First-principles data

HSE06 hybrid DFT gives TaWSe3Te (space group P3m1) a density of states within about 0.2 eV of the Fermi level of 0.389 states/eV per atom.

r2SCAN meta-GGA predicts that hexagonal Mn2CSb (space group P63/mmc) has a density of states within about 0.2 eV of the Fermi level of 0.445 states/eV per atom, a spin polarisation near the Fermi level of -16.86 % and a largest spin moment on one atom of 2.685 μB.

HSE12s+SOC gives ZnAl3 (space group C2/m) a density of states within about 0.2 eV of the Fermi level of 0.325 states/eV per atom and a mean Fermi velocity of 13.39 10⁵ m/s.

OFR2 predicts that cubic Nb6InSn intermetallic (space group Pm-3) (uniaxial strain ε = +1% along [001]) has a density of states within about 0.2 eV of the Fermi level of 1.491 states/eV per atom.

DFT (PBEsol) predicts that tetragonal Ti2ZrAl5 intermetallic (space group I4/mmm) has a density of states within about 0.2 eV of the Fermi level of 0.525 states/eV per atom, a shear modulus (Hill average) of 83.93 GPa, a Young's modulus (Hill average) of 202.3 GPa, an elastic constant C11 of 199.1 GPa, an elastic constant C12 of 80.71 GPa and an elastic constant C13 of 64.91 GPa.

DFT (PBEsol) predicts that hexagonal vanadium nickel arsenide (VNiAs) (space group P-62m) (remark: doubtful: the average over energy may be far from the value at the Fermi level itself, and can even change the other way) has a density of states within about 0.2 eV of the Fermi level of 1.042 states/eV per atom.

r2SCAN+rVV10 predicts that trigonal ordered PtSe1.5Te0.5 (space group P3m1) (uniaxially strained by +2% along [1-100], zero transverse strain) has a density of states within about 0.2 eV of the Fermi level of 0.266 states/eV per atom.

DFT (PBEsol) gives tetragonal Rh2Cu3 intermetallic (space group I4/mmm) (under 4 GPa pressure) a density of states within about 0.2 eV of the Fermi level of 1.275 states/eV per atom, a spin polarisation near the Fermi level of -10.60 % and a largest spin moment on one atom of 0.269 μB.